DFT results

low quartz (SiO2), defect pair of an O vacancy defect and S incorporated on the O sublattice (Vac_{O}–S_{O}), μ_tot(q = -1) = 1 μB, μ_tot(q = -2) = 0 μB, q = -2 in a metastable atomic configuration; DD-r²SCAN (remark: the same atoms are lower as another defect; such values missed their lab check); PL FWHM (0 K, hole capture, initial charge -2) 0.70 eV
wurtzite AlN (P63mc), Si on N's site, net spin 2 μB at charge +1 and 1 μB at charge 0; r2SCAN (remark: such values missed their lab check); full width at half maximum of the emission band at 0 K for electron capture at charge +1 0.48 eV; PL FWHM (0 K, hole capture, initial charge 0) 0.46 eV
monoclinic HfO2 (P21/c), interstitial Mo atom (Mo_{i}), net magnetization 1 μB (q = -3), 0 μB (q = -4); DD-r²SCAN (remark: one charge is never the lowest (negative U); the host also self-traps holes; such values missed their lab check); PL FWHM (0 K, hole capture, initial charge -4) 0.40 eV
4H-SiC (P63mc), interstitial Mo, net spin 1 μB at charge +1 and 0 μB at charge 0; HISS (remark: such values missed their lab check); full width at half maximum of the emission band at 0 K for electron capture at charge +1 0.35 eV; PL FWHM (0 K, hole capture, initial charge 0) 0.39 eV